Computed values

Task: estimate the r2SCAN+rVV10 result for rhombohedral Y2PtSe2 in R-3m, #166.
Answer: E_form -1.50 eV per atom

Task: estimate the r2SCAN meta-GGA result for Mg2GaTaO6 in R3.
Answer: E_form -2.82 eV per atom

Task: estimate the r2SCAN meta-GGA result for hexagonal Li3IrH in P-6m2, #187.
Answer: E_form -0.14 eV per atom

Task: estimate the r2SCAN meta-GGA result for orthorhombic Ca3Ga8 in Immm, #71.
Answer: E_form -0.52 eV per atom

Q: What does r2SCAN meta-GGA give for triclinic Li3B7O12 in P-1, #2?
A: The E_form is -2.59 eV per atom.

Task: estimate the r2SCAN meta-GGA result for orthorhombic VCrP in Pnma, #62.
Answer: E_form -0.64 eV per atom

Task: estimate the HSE06 hybrid DFT result for tetragonal Ti2CuAl in P4/mmm, #123.
Answer: E_form -0.25 eV per atom

Q: What does r2SCAN+rVV10 give for monoclinic Zn2NbOCl6 in C2/m, #12?
A: The E_form is -1.69 eV per atom.

Task: estimate the r2SCAN meta-GGA result for LiPd in Cmmm.
Answer: E_form -0.39 eV per atom

Q: What does HSE06 hybrid DFT give for monoclinic Rb3GaO3 in C2/m, #12?
A: The E_form is -1.55 eV per atom.

Q: What does r2SCAN+rVV10 give for trigonal In4Te4SeS in P3m1, #156?
A: The E_form is -0.48 eV per atom.

Q: What does r2SCAN+rVV10 give for cubic Tl4Te3 in I-43d, #220?
A: The E_form is -0.27 eV per atom.

Q: What does rev-vdW-DF2 give for hexagonal KNbS2 in P6_3/mmc, #194?
A: The E_form is -1.31 eV per atom.

Task: estimate the r2SCAN+rVV10 result for tetragonal AgIF4 in I4/mcm, #140.
Answer: E_form -1.37 eV per atom

Q: What does PBE+U give for Li3FeF6 in R3?
A: The E_form is -2.97 eV per atom.

Task: estimate the r2SCAN+rVV10 result for hexagonal NaPbP in P6_3mc, #186.
Answer: E_form -0.31 eV per atom

Task: estimate the r2SCAN meta-GGA result for orthorhombic PbP in Pmma, #51.
Answer: E_form 0.03 eV per atom

Task: estimate the r2SCAN meta-GGA result for tetragonal zinc titanium nitride (ZnTiN2) in I-42d, #122.
Answer: E_form -1.05 eV per atom

Experiment gives In2Se3 (phase not stated) a formation enthalpy of -82 kcal/mol (298 K).
Task: estimate the r2SCAN meta-GGA result for beta-diindium triselenide.
Answer: E_form -0.66 eV per atom

Task: estimate the r2SCAN meta-GGA result for monoclinic RuOsSi2 in P2_1, #4.
Answer: E_form -0.53 eV per atom

Task: estimate the r2SCAN+rVV10 result for trigonal AgMgAlCl6 in P312, #149.
Answer: E_form -1.69 eV per atom

Q: What does BEEF-vdW give for trigonal GaThSbO6 in P312, #149?
A: The E_form is -2.32 eV per atom.

Task: estimate the r2SCAN meta-GGA result for orthorhombic CaLa4Ni2N3 in Amm2, #38.
Answer: E_form -0.96 eV per atom

Task: estimate the r2SCAN meta-GGA result for hexagonal Os2B3 in P6_3/mmc, #194.
Answer: E_form -0.27 eV per atom

Q: What does r2SCAN+rVV10 give for tetragonal OsO2F in P4/mmm, #123?
A: The E_form is -1.25 eV per atom.

Q: What does r2SCAN+rVV10 give for monoclinic Y3HgInCl12 in C2/m, #12?
A: The E_form is -2.18 eV per atom.

Q: What does r2SCAN+rVV10 give for K2TlSb2 in Pnma?
A: The E_form is -0.41 eV per atom.

Task: estimate the r2SCAN meta-GGA result for monoclinic Pb2TmSbO6 in C2/c, #15.
Answer: E_form -2.11 eV per atom

Task: estimate the r2SCAN meta-GGA result for monoclinic Be2VN3 in Cc, #9.
Answer: E_form -1.07 eV per atom

As measured, Nb2O5 (phase not stated) has a formation enthalpy of -1940 kJ/mol (298 K).
Task: estimate the r2SCAN meta-GGA result for zeta-niobia.
Answer: E_form -2.89 eV per atom

Task: estimate the r2SCAN+rVV10 result for orthorhombic CuScS2 in Pnma, #62.
Answer: E_form -1.49 eV per atom

Q: What does r2SCAN+rVV10 give for trigonal chromium silicon telluride (CrSiTe3) in P-31m, #162?
A: The E_form is -0.32 eV per atom.